Calculated properties

quartz (SiO₂) (No. 154), Nᵢ, charge -2, spin 1/2, about C1 symmetry, nucleus: O with 2 Si at 1.71 to 1.76 Å, part of the defect, 2.14 Å from the atom with the most spin; HSE (remark: this charge is never the stable one); net p spin on the atom (in its PAW sphere): 0.221 electrons